Calculated properties

molybdenum at the Σ5 [001](210) symmetrical tilt grain boundary in fcc copper (substituted for Cu, areal solute concentration 3.5 atoms/nm²) was studied in PBEsol + Landauer transport (remark: the same calculation in r2SCAN missed its lab check on pure metals' clean boundaries; what a magnetic solute adds depends strongly on the functional; the functionals differ on the solute's moment; may not be converged; its magnetic state is unsure), where its AR_↑ equals 1.54 fΩ m² and its AR_↓ equals 1.54 fΩ m².